crystal & system & theory & remark & work function Φ [eV] \\
\hline
InGaTe2 & Pb substituting for In in a sheet, 1 in 9 & DFT-PBEsol & doubtful & 4.4 \\